Calculated properties

At the DFT-LDA level, tetragonal PtPdGe (I-4m2, #119) shows a calculated electronic band gap of 0.00 eV.
According to HSE06@PBE, monoclinic GaB4P5 (Cm, #8) (+2.4% (001) biaxial strain) has a calculated electronic band gap of 1.19 eV.
At the GW (G0W0@PBE) level, tetragonal AlVO4 (I-4m2, #119) (+1% (100) biaxial strain) shows a calculated electronic band gap of 1.58 eV.
At the DFT (PBE) level, hexagonal TiWAlC (P-6m2, #187) (P-6m2 ordered phase, 0% dissimilar pairs) shows a calculated electronic band gap of 0.00 eV.
At the GW (G0W0@PBE) level, cubic perovskite KMgF3 (Pm-3m, #221) (+0.5% (110) biaxial strain) shows a calculated electronic band gap of 11.03 eV.
According to DFT (PBEsol), cubic ZrPtSi (F-43m, #216) has a calculated electronic band gap of 1.39 eV.
According to DFT (PBEsol), rutile (TiO2) (+1.2% (100) biaxial strain) has a calculated electronic band gap of 1.82 eV. Experimentally, unstrained TiO2 (rutile, P42/mnm) has a band gap of 3.1 eV (bulk).
At the DFT (PBEsol) level, Mg5ZnO6 (P31m) (at 15 GPa) shows a calculated electronic band gap of 2.47 eV.
According to DFT (r2SCAN), trigonal PbSiCl6 (P312, #149) has a calculated electronic band gap of 3.83 eV.
At the DFT-LDA level, orthorhombic InGaNSb (Pmc21, #26) (under uniaxial strain of +1% in the [001] direction) shows a calculated electronic band gap of 0.00 eV.
According to PBE+D3(BJ), Ta2O5 (P21/m) (on the lattice of V2O5) has a calculated electronic band gap of 2.80 eV. When unstrained Ta2O5 (phase not stated) is measured, the band gap is 4.0 eV (approximate).
At the DFT (PBE) level, cubic Y4Bi3Sb (Pm-3m, #221) (+4.5% shear deformation between [110] and [001]) shows a calculated electronic band gap of 0.00 eV.